Simulation summary

α-cristobalite SiO2(101) surface with 4.9 single silanol groups per nm², gain peak (mostly the O-H stretch of hydrogen-bonded OH bonded to Si) in the infrared difference spectrum (after less before, reacting groups only, field normal to the surface, 20 cm-1 line width) of the step O-H* + InMe3 → O-InMe2* + CH4, 1.6 nm² supercell by r2SCAN+rVV10 (remark: such values missed their lab check in r2SCAN+rVV10; the product may have lower forms) → harmonic vibrational wavenumber ν̃ 3516 1/cm